Q: What does GGA-PBEsol give for ordered Sc0.4In0.2Al0.4N (space group R-3m, rhombohedral)?
A: The theoretical minimum direct band gap is 1.637 eV.